Calculated properties

Ge1 O3 Zn1 (Pmma) by r2SCAN => total magnetic moment per atom 0.00 μB per atom
chalcopyrite CuGaS$_{2}$ (I$\bar{4}$2d) by r²SCANh => total magnetic moment per atom 0.00 μB per atom
As2 Cu2 F2 Sr3 (R$\bar{3}$m) by r2SCAN => total magnetic moment per atom 0.00 μB per atom
C1 Hg1 Sc3 (Pm$\bar{3}$m) by r2SCAN => total magnetic moment per atom 0.13 μB per atom